Calculated properties

* beta-Y2Si2O7: r²SCAN position of the strongest Raman peak 399 cm⁻¹, percent area of the most intense Raman band 21, Raman efficiency of the strongest peak 21 ×10⁻⁹ per cm per sr, total Raman scattering efficiency 100 ×10⁻⁹ per cm per sr, mean optical dielectric constant 3.06